[a collision-limit estimate on r²SCAN-D4//PBE0-D3(BJ)] the gas-phase reaction BCl(NH2)2 → B(NH2)2 + Cl (remark: not checked against measurements): log₁₀ of the upper-bound high-pressure-limit rate coefficient in s⁻¹ at 200 °C = -38.4, log₁₀ of the upper-bound high-pressure-limit rate coefficient in s⁻¹ at 300 °C = -28.7, log₁₀ of the upper-bound high-pressure-limit rate coefficient in s⁻¹ at 400 °C = -21.9
[a collision-limit estimate on PBE0-D3(BJ)] the gas-phase reaction CH3F → CH3 + F (remark: not checked against measurements): log₁₀ of the upper-bound high-pressure-limit rate coefficient in s⁻¹ at 200 °C = -32.7, log₁₀ of the upper-bound high-pressure-limit rate coefficient in s⁻¹ at 300 °C = -24.0, log₁₀ of the upper-bound high-pressure-limit rate coefficient in s⁻¹ at 400 °C = -17.8
[a collision-limit estimate on r²SCAN-D4//PBE0-D3(BJ)] gas-phase reaction SiH3(SMe) → SiH3 + SMe (remark: not checked against measurements): log₁₀ of the upper-bound high-pressure-limit rate coefficient in s⁻¹ at 200 °C = -18.6, log₁₀ of the upper-bound high-pressure-limit rate coefficient in s⁻¹ at 300 °C = -12.3, log₁₀ of the upper-bound high-pressure-limit rate coefficient in s⁻¹ at 400 °C = -7.8
[a collision-limit estimate on ωB97M(2)//PBE0-D3(BJ)] the gas-phase reaction Zr(NHtBu)4 → Zr(NHtBu)3 + NHtBu (remark: not checked against measurements): log₁₀ of the upper-bound high-pressure-limit rate coefficient in s⁻¹ at 200 °C = -22.9, log₁₀ of the upper-bound high-pressure-limit rate coefficient in s⁻¹ at 300 °C = -15.3, log₁₀ of the upper-bound high-pressure-limit rate coefficient in s⁻¹ at 400 °C = -9.9
[a collision-limit estimate on r²SCAN-D4//PBE0-D3(BJ)] gas-phase reaction Pd(allyl)2 → Pd(allyl) + allyl (remark: not checked against measurements): log₁₀ of the upper-bound high-pressure-limit rate coefficient in s⁻¹ at 200 °C = -11.9, log₁₀ of the upper-bound high-pressure-limit rate coefficient in s⁻¹ at 300 °C = -6.3, log₁₀ of the upper-bound high-pressure-limit rate coefficient in s⁻¹ at 400 °C = -2.3
[a collision-limit estimate on ωB97M-V//PBE0-D3(BJ)] gas-phase reaction AlMeCl2(CO) → AlMeCl2 + CO (remark: not checked against measurements; at the collision or kT/h limit): log₁₀ of the upper-bound high-pressure-limit rate coefficient in s⁻¹ at 200 °C = 13.0, log₁₀ of the upper-bound high-pressure-limit rate coefficient in s⁻¹ at 300 °C = 13.1
[a collision-limit estimate on ωB97M-V//PBE0-D3(BJ)] the gas-phase reaction Be(NEtMe)2 → Be(NEtMe) + NEtMe (remark: not checked against measurements): log₁₀ of the upper-bound high-pressure-limit rate coefficient in s⁻¹ at 200 °C = -28.7, log₁₀ of the upper-bound high-pressure-limit rate coefficient in s⁻¹ at 300 °C = -20.2, log₁₀ of the upper-bound high-pressure-limit rate coefficient in s⁻¹ at 400 °C = -14.2
[a collision-limit estimate on ωB97M(2)//PBE0-D3(BJ)] gas-phase reaction WCl3(OiPr)3 → WCl2(OiPr)3 + Cl (remark: not checked against measurements; the functionals disagree widely): log₁₀ of the upper-bound high-pressure-limit rate coefficient in s⁻¹ at 200 °C = -16.0, log₁₀ of the upper-bound high-pressure-limit rate coefficient in s⁻¹ at 300 °C = -10.1, log₁₀ of the upper-bound high-pressure-limit rate coefficient in s⁻¹ at 400 °C = -6.0